Simulation summary

- MgPt(CN)2 in C2/c: PBEsol volume per atom 13.9 Å³ per atom
- germanium (Ge) in P-6m2: r²SCAN D_calc 5.25 g/cm³, formation energy ΔEcp relative to the most competing phases 118 meV/atom, cohesive energy 3.76 eV/atom, density of states at the Fermi level 0.10 per eV per atom [expt.: Ge (Fd-3m): cohesive energy 376.6 kJ/mol (atomisation enthalpy); Ge (cubic, Fd-3m): density 5.323 g/cm³ (298 K)]
- TlAu3Te2 in P-3m1: r2SCAN+rVV10 magnetic moment 0.00 μ_B/atom
- YCr2Si2C in P4/mmm: r²SCAN magnetic moment 0.00 μ_B/atom